DFT results

Calculations on Se substituting for S (site 4 of 4) in In3GaS4 in Pm (1 in 16) with HSE06 hybrid DFT yield a cell length a of 5.046 Å, a unit-cell edge length b of 3.881 Å, a c of 10.29 Å, a mean dopant-site bond length (CN = 3) of 2.570 Å and a change in cell volume per atom of 0.735 %.
With HSE06 hybrid DFT, we obtain for the (010) surface of Ru3Ga2Al in Cmmm (6.3 Å film) a DOS within ~0.2 eV of EF of 0.667 states/eV per atom.
With HSE06 hybrid DFT, we obtain for Pd-site Cu (Cu_Pd) in PdTi₃ in Pm3̄n (1 in 8) a substitution energy E_sub of 1.46 eV.
Calculations on Sc-site Ta (Ta_Sc) (site 3 of 3) in Ru₆ZrSc₅ in C2/m (1 in 10) with DFT-LDA (remark: doubtful: it includes the strain energy of another functional's geometry) yield a substitution energy E_sub of -0.61 eV.
With N12, we obtain for the (010) surface of Pd4Ag in Immm (7.8 Å film) (remark: doubtful: it includes the strain energy of another functional's geometry) a surface energy γ of 1.52 J/m².
Calculations on a neutral In vacancy (V_In) (3-fold site) in indium(I) sulfide (In₂S) in R3̄m (24-atom cell, In-rich) with PET-OMAD-S (machine-learned potential) yield a formation enthalpy of 0.19 eV.
With OFR2, we obtain for a neutral N vacancy (V_N) (next to 6 Zr) in ZrHfCN in P3m1 (32-atom cell, from the pure elements) (remark: doubtful: it includes the strain energy of another functional's geometry) a formation enthalpy of 3.08 eV.
Calculations on Zn₂Ni₆Ge in P6̄2m with HSE06 hybrid DFT yield a DOS within ~0.4 eV of EF of 0.443 states/eV per atom.
With HSE06 hybrid DFT, we obtain for a (11-20) film of Zr4GeC2As (about 8 Å thick, with Sc for the outermost Zr) an electron work function of 3.15 eV.
With r2SCAN meta-GGA, we obtain for neutral Cu on the Al site (Cu_Al) in Al₃CuNb₂ in R3̄m (24-atom cell, from the pure elements) a formation enthalpy of 0.90 eV.
Calculations on PbSnLa₂Cs₂F₁₂ in P3 with rSCAN (remark: doubtful) yield a hole conductivity effective mass (directional harmonic mean) of 6.098 mₑ.
Calculations on Ga₅Cu in I4/mcm with DFT-LDA (remark: doubtful) yield a DOS within ~0.4 eV of EF of 0.319 states/eV per atom.